Zr3NbN3 (Cmcm), (001) surface, 9.2 Å film
functional: DFT-PBEsol
WF: 2.99 eV

Fe4Pt2Pd3 (C2/m), (100) surface, 16.0 Å film
functional: DFT-HSE06
WF: 4.22 eV

Ca3CuN2O(110) (P4/mmm), t_film = 7.4 Å
functional: DFT-PBEsol
WF: 3.36 eV

IrRh3Cu3 (P63/m), (0001) surface, 10.8 Å film
functional: DFT-r2SCAN
WF: 5.15 eV

Sc4RuCu2Ga(10-10) (R-3m), t_film = 6.6 Å
functional: DFT-HSE06
WF: 3.46 eV

Rb2HgGeSe4(001) (I-42m), t_film = 17.3 Å
functional: vdW-DF3-opt2
WF: 5.35 eV

LaYO2, (11-20) film, ~13 Å thick, indexed on the ordered crystal's axes, outermost La replaced by Sc
functional: HSE12+SOC
remark: doubtful: this k-mesh is coarse for a metal
WF: 2.36 eV

Fe3Pt4Ni2(100) (C2/m), t_film = 11.8 Å
functional: r2SCAN+rVV10
WF: 4.64 eV

CrP2, (100) film, about 7 Å thick, with W for the outermost Cr
functional: DFT-HSE06
WF: 4.58 eV

Ir, (0001) film, ~13 Å thick, outermost Ir replaced by Ru
functional: WC
WF: 5.19 eV

ScTiNi2 (P4/mmm), (110) surface, 8.5 Å film
functional: BEEF-vdW
WF: 3.73 eV

Co3Ni2(11-20) (R-3m), t_film = 3.7 Å
functional: DFT-r2SCAN
WF: 4.24 eV

V5Cr (Cmmm), (100) surface, 10.4 Å film
functional: DFT-PBEsol
WF: 4.88 eV

La2Al2Ge(100) (Cmcm), t_film = 8.2 Å
functional: rMS-RPBEl
remark: doubtful: the cells may differ in a second way, such as a distortion that only some of them made, so their differences needn't come from the stated change
WF: 3.02 eV

MgTbNi(110) (Cmcm), t_film = 10.4 Å
functional: DFT-PBEsol
WF: 2.84 eV

BaMg3 (Fm-3m), (110) surface, 11.0 Å film
functional: vdW-DF-cx
WF: 1.23 eV

Rh2CoCu2Al5(010) (Amm2), t_film = 6.3 Å
functional: EV93
WF: 4.27 eV

ZrPt8(110) (I4/mmm), t_film = 11.9 Å
functional: DFT-r2SCAN
WF: 5.40 eV

HfAuIn(110) (I4/mmm), t_film = 4.8 Å
functional: SOGGA
WF: 4.21 eV

AgCuZn2(100) (I-4m2), t_film = 3.7 Å
functional: DFT (LDA)
WF: 4.55 eV

Au3In2Sn(010) (P21/m), t_film = 5.8 Å
functional: DFT-HSE06
WF: 4.30 eV

Nb2Au, (100) film, ~8 Å thick, outermost Nb replaced by W
functional: DFT-r2SCAN
WF: 4.27 eV

MgYAl4 (P-3m1), (10-10) surface, 4.8 Å film
functional: DFT-r2SCAN
WF: 3.56 eV

Sc4TiIn5(110) (P4/mmm), t_film = 8.8 Å
functional: HISS
remark: doubtful
WF: 3.93 eV

Cu3GeO4, (010) film, ~11 Å thick, indexed on the ordered crystal's axes, outermost O replaced by Se
functional: DFT-r2SCAN
WF: 4.97 eV

ScTi3(001) (Pmmn), t_film = 20.9 Å
functional: DFT-HSE06
WF: 3.37 eV

Hf2NiSi2(010) (C2/m), t_film = 3.8 Å
functional: DFT-PBEsol
WF: 4.36 eV

CaPtGa2(010) (Cmcm), t_film = 15.1 Å
functional: r2SCAN+SOC
WF: 2.76 eV

bcc Sr(111), t_film = 13.5 Å
functional: PBEsol+D3(BJ)
WF: 2.48 eV
experimental value: Sr (Fm-3m): work function 2.7 eV (photoelectric)

YRhSb(110) (F-43m), t_film = 6.9 Å
functional: DFT-PBEsol
WF: 3.62 eV

LaRhSn3(100) (I4mm), t_film = 9.5 Å
functional: r2SCAN+D3(BJ)-ATM+SOC
WF: 4.15 eV

B20 PtAl(001), t_film = 7.3 Å
functional: vdW-DF2
WF: 4.52 eV